Computed values

Crystal; Case; Functional; Remark; G0W0 ionization potential [eV]; G0W0 electron affinity [eV]; G0W0 valence band offset (hole barrier) from InP at the most stable surface [eV]; Minimum carrier injection barrier from InP in G0W0 [eV]
antiperovskite Ca₃BiN; (110) surface; band alignment in G0W0 (on r2SCAN's bands); about 1.0 eV more on a face of like energy; 2.51; 1.11; -3.48; -3.48